| Formula | Symmetry | Method | Result |
|---|---|---|---|
| Sr₂PtP₃ | Fmmm | DFT-r2SCAN | worst-axis ρ0λ 87.2 ×10⁻¹⁶ Ω m² |
| Sr2Ni5Cu12 | R-3m | DFT-r2SCAN | worst-axis ρ0λ 18.5 ×10⁻¹⁶ Ω m²; transport spin polarisation 29 % |
| Sc₂NiCuGa₄ | Amm2 | DFT-r2SCAN | worst-axis ρ0λ 40.2 ×10⁻¹⁶ Ω m² |
| Sc₃Fe₂Co₇ | R3̄m | DFT-r2SCAN | worst-axis ρ0λ 17.4 ×10⁻¹⁶ Ω m²; transport spin polarisation 47 % |
| AgIn₆Sn₃ | P2₁/m | DFT-r2SCAN | worst-axis ρ0λ 19.0 ×10⁻¹⁶ Ω m² |
| ScPd₅ | Cmmm | DFT-r2SCAN | worst-axis ρ0λ 13.5 ×10⁻¹⁶ Ω m² |
| Pd₃Zn₃Si | R3̄m | DFT-r2SCAN | worst-axis ρ0λ 12.3 ×10⁻¹⁶ Ω m² |
| La₄IrNSe₂ | P2/m | r2SCAN+rVV10 | worst-axis ρ0λ 43.6 ×10⁻¹⁶ Ω m² |